CaAu2GaSn (P4/nmm, No. 129) by r²SCAN => quadrupole coupling size (Ga) 10.4 MHz, highest NQR line (Ga) 5.20 MHz, field gradient Vzz (Sn) -10.5 ×10²¹ V/m², field gradient's asymmetry (Sn) 0.00
Na2Ca3Br6Cl2 (R-3m, No. 166) by r2SCAN+rVV10 => quadrupole coupling size (Ca) 0.588 MHz, highest NQR line (Ca) 0.126 MHz, field gradient Vzz (Br) -5.20 ×10²¹ V/m², field gradient's asymmetry (Br) 0.46, quadrupole coupling size (Br) 38.8 MHz, highest NQR line (Br) 20.1 MHz
MgMnGe (P4/nmm) by r²SCAN => quadrupole coupling size (Mn) 11.9 MHz, highest NQR line (Mn) 3.56 MHz, field gradient Vzz (Ge) -1.97 ×10²¹ V/m², field gradient's asymmetry (Ge) 0.00, quadrupole coupling size (Ge) 9.36 MHz, highest NQR line (Ge) 1.56 MHz
Hf3PdPt2Zn2Al (Amm2) by r²SCAN => quadrupole coupling size (Zn) 6.77 MHz, highest NQR line (Zn) 1.81 MHz, field gradient Vzz (Al) 0.66 ×10²¹ V/m², field gradient's asymmetry (Al) 0.94, quadrupole coupling size (Al) 2.34 MHz, highest NQR line (Al) 0.626 MHz
Cs2Ni3S4 (P6_3/mmc, No. 194) by r2SCAN+rVV10 => quadrupole coupling size (Ni) 45.6 MHz, highest NQR line (Ni) 23.5 MHz
Ag2FeCrO4 (P-3m1, No. 164) by r2SCAN+U => quadrupole coupling size (Cr) 8.25 MHz, highest NQR line (Cr) 4.12 MHz
RuS (P4/nmm, No. 129) by r2SCAN+rVV10 => quadrupole coupling size (S) 10.8 MHz, highest NQR line (S) 5.39 MHz
LaPdAu2 (Pmmn, No. 59) by r²SCAN => quadrupole coupling size (Pd) 284 MHz, highest NQR line (Pd) 85.3 MHz